gaseous Ir(CO)(CNMe)⁺, singlet, cation of: carbonyl(methyl isocyanide)iridium by ωB97X-D3(BJ) (remark: a ground state's spin is unsure; the ion may have a lower form) -> smallest iridium–carbon internuclear separation (central atom to ligand) 1.814 Å, longest Ir–C distance from the central atom to a ligand 1.874 Å, C–Ir–C interatomic angle 89 degrees
Ir(111) under a methylated silica monolayer that faces it with 2 methyl groups and 2 hydroxyl groups per Si8O12 cell, a model of a low-k dielectric by r²SCAN+rVV10 (remark: an idealized interface) -> shortest Ir–C separation 3.26 Å, shortest Ir–H separation 2.66 Å, shortest Ir–O separation 2.30 Å, shortest Ir–Si separation 3.77 Å, work function including the monolayer's own dipole 4.25 eV, Bader charge of the monolayer per cell -0.03 e